{"formula": "InGaS2", "sg": "R3m, #160", "xc": "vdW-DF", "remark": "without LO-TO splitting", "highest optical phonon frequency at Γ [cm^-1]": 303}
{"formula": "Ni4GeSi", "sg": "Pmn2_1, #31", "case": "(0 1 0) facet, 10.0 Å thin film", "xc": "GGA-PBEsol", "surface energy σ [J m⁻²]": 2.2}